First-principles data

DFT-r2SCAN predicts that Ga substituting for Al in Hf2PtAl2 in P4/mbm (1 in 16) has a density of electronic states g(E) within roughly 0.4 eV on either side of the Fermi level of 0.355 states/eV per atom.

DFT-r2SCAN gives O substituting for N in Y2SnN in P63/mmc, #194 (sublattice concentration 1/8) a density of electronic states g(E) within roughly 0.4 eV on either side of the Fermi level of 0.343 states/eV per atom.

DFT-r2SCAN gives TaSn2Pt2Se10 in P-3m1, #164 a density of electronic states g(E) within roughly 0.4 eV on either side of the Fermi level of 0.196 states/eV per atom.

DFT-PBEsol gives Ta3W2Mo in Cmmm, #65 a density of electronic states g(E) within roughly 0.4 eV on either side of the Fermi level of 0.736 states/eV per atom, a G_Hill of 81.81 GPa, a modulus of elasticity (Hill average) of 222.0 GPa and a polycrystalline Poisson's ratio ν (Hill average) of 0.356.

DFT-r2SCAN predicts that O substituting for C in B1 ThC (sublattice concentration 1/16) has a density of electronic states g(E) within roughly 0.4 eV on either side of the Fermi level of 0.404 states/eV per atom.

DFT-r2SCAN predicts that Ta3Cr in P4/mmm, #123 has a density of electronic states g(E) within roughly 0.4 eV on either side of the Fermi level of 1.119 states/eV per atom.

DFT-PBEsol gives Pb substituting for vanadium in A15 V3Ge (sublattice concentration 1/24) a density of electronic states g(E) within roughly 0.4 eV on either side of the Fermi level of 0.955 states/eV per atom.

DFT-r2SCAN predicts that CoNi3B4 in Pm, #6 has a density of electronic states g(E) within roughly 0.4 eV on either side of the Fermi level of 0.449 states/eV per atom, a G_Hill of 127.9 GPa, a modulus of elasticity (Hill average) of 334.0 GPa, a ΔH_mix relative to CoB (Pnma) and NiB (Pnma) of 6.277 meV per atom, a polycrystalline Poisson's ratio ν (Hill average) of 0.306 and a polycrystalline P-wave velocity of 7.875 km/s.

DFT-PBEsol gives Au substituting for Pt in TiIrPt2 in P4/mmm (1 in 16) a density of electronic states g(E) within roughly 0.4 eV on either side of the Fermi level of 0.496 states/eV per atom.

DFT-HSE06 gives Zr2TiSn in P4/mmm, #123 a density of electronic states g(E) within roughly 0.4 eV on either side of the Fermi level of 0.897 states/eV per atom.

BEEF-vdW gives CoNi3GeSi3 in Pmm2 a density of electronic states g(E) within roughly 0.4 eV on either side of the Fermi level of 0.246 states/eV per atom.

MVS gives Sr3LiIn2 in P2/m a density of electronic states g(E) within roughly 0.4 eV on either side of the Fermi level of 0.646 states/eV per atom.